Calculated properties

Crystal	System	Theory	Remark	Result
SiH2Cl2(ads) on Mo3Si(110) with Si termination	-	rev-vdW-DF2	this method missed its lab check on binding energies; some starts fell apart, so it may be short-lived	adsorption free energy in the harmonic approximation at 200 °C and 10 Pa -0.29 eV; adsorption free energy in the harmonic approximation at 300 °C and 10 Pa -0.03 eV; adsorption free energy in the harmonic approximation at 400 °C and 10 Pa 0.23 eV
isolated neutral Cd–In diatomic system	screened-to-unscreened ratio of the internuclear potential, for the lowest state found	scalar-relativistic r2SCAN	not checked against measurements	screening function at r = 0.8 Å 0.0156; screening function at r = 0.9 Å 0.0110; screening function at r = 1 Å 0.00798; screening function at r = 1.1 Å 0.00579; screening function at r = 1.2 Å 0.00413; screening function at r = 1.3 Å 0.00290
reaction Mo((CH3)3CN)2(NH3)* → Mo((CH3)3CN)(NH3)* + (CH3)3CN* on Mo/N-terminated β-Mo2N(001)	-	harmonic transition-state theory on RPBE//rev-vdW-DF2	the program warned about an electronic state	log10 of the forward rate constant in s⁻¹ at 200 °C -4.5; log10 of the forward rate constant in s⁻¹ at 300 °C -1.6; log10 of the forward rate constant in s⁻¹ at 400 °C 0.5; common logarithm of the rate constant of the back reaction in s⁻¹ per site, at 300 °C and unit coverages 5.0
gas-phase dissociation Rh(EtCp)⁻ → Rh + EtCp⁻	-	ωB97M-V//ωB97X-D3(BJ)	not checked against measurements; a ground state's spin is unsure; an atom's spin-orbit lowering may be too small	energy of dissociation at 0 K 2.08 eV